Calculated properties

When interstitial In in zinc-blende InP (F-43m) (net spin 1 μB at charge +2 and 0 μB at charge +1) is calculated with HSE06 + one-dimensional multiphonon theory (remark: other routes probably dominate; such values missed their lab check badly, and real capture can be far faster), the hole trapping cross-section at 450 K, direct multiphonon mechanism, trap charge +1 before capture is 9.8e-23 cm², the direct multiphonon rate coefficient for hole capture at room temperature into the defect with initial charge q = +1 is 6.2e-17 cm³/s and the local Arrhenius activation energy of the cross-section for capturing a hole at charge +1, near 300 K is 0.20 eV.
We ran HSE06 + one-dimensional multiphonon theory on tungsten on the indium site paired with tin on the indium site (WIn–SnIn) in InGaZnO4 (P2/m) (ordered cations, on the In site with 6 O neighbours (mean 2.19 Å) and the In site with 6 O neighbours (mean 2.19 Å), spin 1 μB at q = +3 and 2 μB at q = +2, metastable configuration at q = +2) (remark: the pair isn't bound at some charges; from an extrapolated curve; such values missed their lab check badly, and real capture can be far faster) and found that its direct non-radiative multiphonon capture cross-section for electrons at 450 K, defect initially in charge state +3 is 5.2e-14 cm².